{"compound": "monoclinic HfSn₂GeO₈", "space_group": "P2/m", "method": "LDA+U", "electron effective mass [m0]": 0.22}
{"compound": "monoclinic Ba₄GaTaO₈", "space_group": "C2/m", "system": "+1.2% strain applied along the [100] axis", "method": "DFT (PBE)", "remark": "doubtful", "electron effective mass [m0]": 1.45}
{"compound": "orthorhombic BaPbZr₂O₆", "space_group": "Pmm2", "method": "PW91", "electron effective mass [m0]": 0.66}
{"compound": "orthorhombic Al₄PAs₃", "space_group": "Pmm2", "system": "in the Ga₄PAs₃ lattice", "method": "DFT (LDA)", "electron effective mass [m0]": 0.36}
{"compound": "rhombohedral InScGaAlO₆", "space_group": "R3", "method": "DFT (PBE)", "electron effective mass [m0]": 0.33}
{"compound": "orthorhombic GaSbSe₃", "space_group": "Pnma", "method": "PBEsol+D3(BJ)-ATM", "electron effective mass [m0]": 0.33}
{"compound": "rhombohedral ScBi₂FeO₆", "space_group": "R3", "system": "+2% biaxial strain parallel to (0001)", "method": "DFT (PBEsol)", "remark": "not the ground state; doubtful", "electron effective mass [m0]": 3.69}
{"compound": "trigonal ScGaAl₂N₄", "space_group": "P3m1", "method": "PW91", "electron effective mass [m0]": 0.26}
{"compound": "elpasolite Cs₂AgBiBr₆", "system": "-0.75% strain applied along the [111] axis", "method": "DFT (PBEsol)", "remark": "doubtful", "electron effective mass [m0]": 0.28}
{"compound": "YGaAl2N4", "space_group": "C2/m", "system": "-1% uniaxial strain along [100]", "method": "LAK", "remark": "doubtful: it relaxed to a cell whose proportions differ from the given one's by over 8%", "electron effective mass [m0]": 0.28}
{"compound": "BaPbTi2O6", "space_group": "Pmm2", "system": "-1.5% biaxial strain in the (100) plane", "method": "DFT (PBE)", "remark": "doubtful", "electron effective mass [m0]": 0.83}
{"compound": "tetragonal Mg₃Cd₂O₅", "space_group": "I4/mmm", "system": "+1.2% biaxial strain parallel to (100)", "method": "vdW-DF-cx", "electron effective mass [m0]": 0.21}